Computed values

formula	case	functional	remark	result
reaction [Hf(OH)6]²⁻ + C9H7NO ⇌ [Hf(C9H6NO)(OH)5]²⁻ + H2O in aqueous solution	ligand, in any protonation state: 8-hydroxyquinolinate	r2SCAN-D4/SMD//B3LYP-D4 with 12 explicit outer waters	not checked against measurements, and ωB97M-V/SMD's mean absolute error on binding constants is 2.5 log units; a structure keeps a stray imaginary mode	decadic logarithm of Keq at 25 °C 8.2
aqueous-phase reaction [TiO(H2O)5]²⁺ + C3H6O3 → [Ti(C3H5O3)(OH)(H2O)3]²⁺ + 2 H2O	ligand, in any protonation state: L-lactate	PBE0-D3(BJ)/SMD//B3LYP-D4 with 12 explicit outer waters	not checked against measurements, and ωB97M-V/SMD's mean absolute error on binding constants is 2.5 log units	decadic logarithm of Keq at 25 °C 5.3
aqueous ligand substitution [TeO(OH)2(H2O)] + C3H4O4 → [Te(C3H3O4)(OH)3] + H2O	ligand, in any protonation state: malonate	ωB97M-V/SMD//B3LYP-D4 with no outer waters	not checked against measurements, and ωB97M-V/SMD's mean absolute error on binding constants is 9.3 log units	decadic logarithm of Keq at 25 °C 4.7; standard molar Gibbs energy of reaction at 25 °C -27.1 kJ mol⁻¹
aqueous ligand substitution [Sb(C2H3O2)(OH)2(H2O)] + C2H4O2 → [Sb(C2H3O2)2(OH)(H2O)] + H2O	ligand, in any protonation state: acetate	DLPNO-CCSD(T)/CBS//B3LYP-D4 plus ωB97M-V/SMD solvation with no outer waters	not checked against measurements, and ωB97M-V/SMD's mean absolute error on binding constants is 9.3 log units	decadic logarithm of Keq at 25 °C -2.3